When Mg2IrZn3 (space group R-3m) is calculated with r²SCAN, the states at the Fermi level per eV per atom of its element (Ir 5d) is 0.58 and the states at the Fermi level per eV per atom of its element (Zn 3d) is 0.013.
When La2Ir2In (space group P4/mbm) is calculated with r²SCAN, the states at the Fermi level per eV per atom of its element (La 5d) is 0.37, the states at the Fermi level per eV per atom of its element (La 4f) is 0.053, the states at the Fermi level per eV per atom of its element (Ir 5d) is 0.38, the states at the Fermi level per eV per atom of its element (In 5s) is 0.061 and the states at the Fermi level per eV per atom of its element (In 5p) is 0.33.
We ran r²SCAN on La3Ni3Ru (space group C2/m) and found that its states at the Fermi level per eV per atom of its element (La 5d) is 0.66, its states at the Fermi level per eV per atom of its element (La 4f) is 0.064, its states at the Fermi level per eV per atom of its element (Ni 3d) is 0.45 and its states at the Fermi level per eV per atom of its element (Ru 4d) is 0.90.
We ran r²SCAN on Ti4Ni3Ru (space group P4/mmm) and found that its states at the Fermi level per eV per atom of its element (Ti 3d) is 0.87, its states at the Fermi level per eV per atom of its element (Ni 3d) is 0.54 and its states at the Fermi level per eV per atom of its element (Ru 4d) is 0.21.